DFT results

## methylated a-SiO2 representing SiOCH, with surface densities of 2.8 nm⁻² for Si-CH3 and 1.4 nm⁻² for OH, H2 adsorbed on a full inhibitor layer of bis(dimethylamino)dimethylsilane (bound by SiMe2(NMe2)2 + H* → SiC4H12N* + C2H7N; 0.7 per nm²), 1.45 nm² cell
r2SCAN+rVV10 results
remark: one patch of a glass that a learned potential made; the slab may have a lower form
change in the cell's dipole moment on adsorption (positive if its positive end points outward): -0.01 e Å
ΔZPE for adsorption: 0.04 eV
adsorption entropy ΔS_ads at 250 °C and 1 bar, harmonic approximation: -66 J/(mol K)